We ran rev-vdW-DF2 on loss of H from the side group of cyclo[C(C(CH3)2)CHCHC(CH3)(O)CHCH]* to the surface, giving cyclo[C(C(CH2)(CH3))CHCHC(CH3)(O)CHCH]* + H*, on Ru(10-11) and found that its C-H distance in the transition state (breaking bond) is 1.50 Å, its magnitude of the transition state's imaginary frequency (rigid slab) is 958 cm-1, its net Bader charge on the adsorbate in the transition state is -1.06 e and its zero-point correction to the forward barrier is -0.14 eV.